layered hexagonal phase of GaN containing zinc at 25% and titanium at 25% of the cation sites, constrained to stay flat, relaxed lattice parameters and positions (zero stress), one Ga24Zn12Ti12N48 SQS, no configurational averaging / LDA (remark: not checked against measurements) / lattice parameter a 3.341 angstrom / unit-cell edge c 4.506 angstrom
Hf-substituted anatase TiO2 (6 Hf on Ti sites per 8 formula units), SQS, no configurational averaging, zero stress, space group: C2/m / r2SCAN+rVV10 (remark: not checked against measurements) / average Ti–ligand bond length 1.973 angstrom / minimum bond length around Ti 1.937 angstrom / Ti-site ECoN 5.9 / Δr_max(Ti) from the ideal site 0.05 angstrom / average Hf–ligand bond length 2.067 angstrom / minimum bond length around Hf 2.025 angstrom
the reaction CH3CHCH2* → CH2CHCH2* + H* on Ir(111) / harmonic transition-state theory on rev-vdW-DF2 (remark: this method missed its lab check on barriers) / log10 of the rate constant of the forward reaction in s⁻¹ at 200 °C 8.1 / log10 of the rate constant of the forward reaction in s⁻¹ at 300 °C 8.9 / log10 of the rate constant of the forward reaction in s⁻¹ at 400 °C 9.5 / log10 of the site-normalized backward rate constant in s⁻¹ at unit coverages, 300 °C 4.6 / log10 of the reaction probability per gas-surface collision at 300 °C 0.0
peroxide-type STH defect (q = +2) in a-InGaZnO (In/Ga/Zn = 3/1/2), avg. of sites at the VB top, E_F at the CB bottom, vs. perfect film / HISS (remark: a learned potential made the glass; not checked against measurements, and a related check on crystals missed) / formation energy at charge +2 3.39 eV
Nb [Im-3m], Bi on Nb's site at the top of the slip by 1/2[1-11] on (110) / r2SCAN (remark: not checked against measurements) / E_seg at the site nearest the fault plane, negative for binding -0.002 eV / change in fault energy per 1% of sites, estimated for a dilute random solid solution 16.9 mJ/m²
a-TiO2, reaction Ti-O + NH3 → Ti-NH2 + H-O of one molecule with one Ti-O bond, site selected for a low-lying product state, Ti–O distance 1.79 Å, first shell of 5 O for the attacked Ti and 2 Ti for the leaving O, Ti–O–Ti = 138° / r2SCAN on r2SCAN+rVV10 geometries (remark: the same calculation in r2SCAN+rVV10 missed its lab check on reaction energies; a learned potential made the glass; other bonds change too; the search is unsure in glasses with a metal; the attacked bond doesn't fully break) / reaction energy relative to the gas-phase molecule and the pristine glass (negative = exothermic) -0.02 eV
amorphous phase of In-Ga-Zn-O with 4:2:3 cation stoichiometry, O atom (bonded to 1 In, 1 Ga and 1 Zn at 1.80 to 2.12 Å), quenched structure 6, no defects / r2SCAN (remark: such values missed their lab check; a learned potential made the glass) / oxygen-17 quadrupolar coupling C_Q 3.84 MHz / η (EFG) 0.55
the aqueous oxidation of the Si-C bond of SiF3-CH3 (a cluster model of a low-k organosilicate) by H2O2 with F⁻, 3 further explicit waters, etchant at 1 mol/L, its parts already together, multistep oxidation / ωB97M-V/C-PCM//B3LYP-D4 (remark: this method missed its lab check; probably too high, as this functional overestimates saddles with a long O-O bond) / Gibbs energy of the second transition state relative to the separated reactants (Si-O forms, C-O forms, Si-C breaks, O-O breaks and H transfer, 25 °C) 129.7 kJ/mol
Ge DB with Ge_2O backbonding near the Al2O3/Ge(001) interface, 0.2 Å inside the Ge from interface 2, where its bottom (001) surface meets Al2O3 / HSE06 (remark: one site in one model; this method failed its lab check on Si and SiC; includes rebonding) / ΔQ (+1/-1) 13.2 amu^½ Å
Pca2_1 HfO2 (001) slab in vacuum (8 cation layers), polar axis ∥ c, adsorbate-free, P+ and P− faces refer to the as-cut slab / HSE06 on r2SCAN+rVV10 geometries (remark: not checked against measurements) / E(parent bulk) − E(monoclinic P21/c bulk) 72.4 meV per cation
bare copper(111), reaction Hf(NEtMe)4 → Hf(NEtMe)3* + NEtMe* (Hf(NEtMe)4 = tetrakis(ethylmethylamido)hafnium), 1.48 nm² of surface per supercell / rev-vdW-DF2//r2SCAN+rVV10 (remark: r2SCAN+rVV10 missed its lab check on barriers) / reaction barrier from the adsorbed state 0.46 eV / apparent barrier (transition state vs. separated reactants) -0.86 eV
Ge (Fd-3m) with C on 1.85% of the Ge sites (8.1×10²⁰ cm⁻³), periodic array of neutral dopants, at the undoped r2SCAN lattice, no spin-orbit coupling, conduction band edge taken at L / HSE06 on r2SCAN geometries (remark: not checked against measurements; the doped cell is a semimetal) / conduction-band velocity normalised to the undoped value, after correction for supercell folding, at the energy to which one electron per dopant would fill the band 0.92 / unfolded CB spectral weight at E_F assuming 1 e⁻ per dopant 83 % / C character of the conduction band at the Fermi level corresponding to one electron per dopant 4.1 % / contribution of the replaced host atom to the conduction band before doping, at the Fermi level for one electron per dopant 1.9 %
Si27C18O45H54 model of organosilicate glass (SiCOH) with a methyl-to-silicon ratio of 2:3, reaction Si-O + HBr → Si-Br + H-O of one molecule with one Si-O bond, for one representative 1.62 Å Si–O bond, attacked Si coordinated by 3 O and 1 C, leaving O by 2 Si, Si–O–Si angle 150° / PBE0-D3(BJ) on r2SCAN+rVV10 geometries (remark: the glass is a bond-switching model) / calculated Γ-point band gap of the cell before the molecule is introduced 7.91 eV / calculated Γ-point band gap of the supercell in the pre-reaction complex 7.69 eV / calculated transition-state band gap at Γ 6.95 eV / calculated product-state energy gap of the cell at the Gamma point 7.69 eV
titanium(III) nitride [Fm-3m], freestanding 0.64-nm-thick (100)-oriented thin film, 3-atomic-layer slab, ordered O adsorption on the top side at a coverage of 5.6 × 10¹⁴ atoms/cm² / PBEsol on rescaled r2SCAN geometries (remark: not checked against measurements; partly reconstructed from the ideal cut) / E_ads per O atom (vs. ½ O2, negative = exothermic, ZPE excluded) -2.35 eV
vanadium-doped 2H-WS2 (P63/mmc) at a doping concentration of 2.3×10²¹ cm⁻³ (12.5% of W sites), layered bulk, neutral dopants in a periodic supercell, undoped r2SCAN+rVV10 lattice parameters, without SOC / HSE06 on r2SCAN+rVV10 geometries (remark: not checked against measurements) / mean energy of the lowest majority-spin V d level in the conduction band (above the valence band edge) 1.36 eV / bottom of the lowest majority-spin V d level in the conduction band (above the valence band edge) 1.25 eV / top of the lowest majority-spin V d level in the conduction band (above the valence band edge) 1.38 eV / electron filling of the lowest-lying majority-spin vanadium d level within the conduction band 0.0 % / share on V of the lowest majority-spin V d level in the conduction band 44 %
amorphous GaZnO_x (Ga/Zn = 1/1), Zn atom (bonded to 4 O at 1.89 to 2.01 Å), quenched structure 2, no defects / LAK on r2SCAN geometries (remark: such values missed their lab check; a learned potential made the glass) / ⁶⁷Zn NMR quadrupolar coupling parameter C_Q 17.4 MHz
wurtzite GaN [P63mc], As on N's site next to F on N's site, charge 0, atom: As with 4 Ga at 2.27 to 2.33 Å, part of the defect / r2SCAN / ground-state partial charge on arsenic from Bader analysis -0.93 e
copper dialuminide [I4/mcm], freestanding nanowire (growth direction [001], diameter 1.35 nm), wire stoichiometry Al32Cu16, 48-atom 1D unit cell, axial current, 300 K, resolved by projection on spheres around the atoms / r2SCAN (remark: partly reconstructed from the ideal cut) / G_undercoordinated/G_total (ballistic) 61.0 %
NCO⁻ + As(NCO)2 fragmentation channel in DEA to gaseous As(NCO)3 / r2SCAN-D4//ωB97X-D3(BJ) (remark: not checked against measurements) / thermodynamic energy threshold E_thr at 0 K -0.20 eV
clean (111) surface of rhodium, C atom (bonded to 3 H and Si; one of 3 alike) of intact adsorbed SiMe3(OMe), 1.01 nm⁻² coverage / RPBE ΔSCF on r2SCAN+rVV10 geometries (remark: not checked against measurements) / core-level C 1s binding-energy shift (relative to C bonded to 3 H and Si in gaseous SiMe3(OMe), after adding the adsorbate-free surface's work function) -0.96 eV
NO* → N* + O* on Al/Rh-terminated RhAl(110) / RPBE//rev-vdW-DF2 (remark: not checked against measurements) / ΔE_r (each adsorbed species calculated separately) -1.68 eV
amorphous SiO2 layer between (110)-oriented molybdenum electrodes with an additional 1.8 oxygen atoms per square nanometre, Cl on O's site (2.0 Å into the amorphous SiO2 from the electrode's outer plane; nearest its centre are Cl at 0.0 Å, Mo at 2.4 Å and Mo at 2.6 Å) in a stack / PBEsol on r2SCAN geometries (remark: atoms' shifts narrowly missed their lab check; one small model of the interface; the stack has a lower, rebuilt form; includes a wider rearrangement of the stack; atoms move off their sites) / defect-induced Mo 3d BE shift in the initial-state approximation (one atom, 2.4 Å from the defect center) 0.05 eV / defect-induced Mo 3d core-level binding energy shift (initial-state approximation, single atom at 2.6 Å from the defect centre, lower-valued of 2 groups there) -0.01 eV / initial-state Mo 3d core-electron binding energy shift (ΔCEBE) induced by the defect on one atom lying 2.6 Å from its centre, the higher in value of 2 classes at that radius 0.18 eV / defect-induced O 1s BE shift in the initial-state approximation (one atom, 2.9 Å from the defect center) -0.04 eV / defect-induced Si 2p BE shift in the initial-state approximation (one atom, 3.3 Å from the defect center) -0.52 eV / defect-induced O 1s BE shift in the initial-state approximation (one atom, 3.4 Å from the defect center) 0.03 eV
polar orthorhombic (Pca21) HfO2 with Te on 6.25% of the cation sites, stress-free, one quasi-random Hf30Te2O64 cell, uniform polarization reversal through the tetragonal structure / r2SCAN (remark: not checked against measurements; the tetragonal structure is distorted) / switching barrier E_b 98.3 meV per formula unit / ΔE between final and initial polarization states, E_final − E_initial, with dopants kept on their original sites 3.0 meV per formula unit / P_s = ΔP/2 along the c axis 47.9 μC/cm²
gas-phase reaction [AlH2F]2 → 2 AlH2F / ωB97M-V//PBE0-D3(BJ) (remark: not checked against measurements) / reaction enthalpy for dissociation at 298 K 180.6 kJ/mol / free energy change ΔG for the reaction at 298 K, 1 bar 128 kJ/mol / free energy change ΔG for the reaction at 500 K, 1 bar 93 kJ/mol / free energy change ΔG for the reaction at 700 K, 1 bar 60 kJ/mol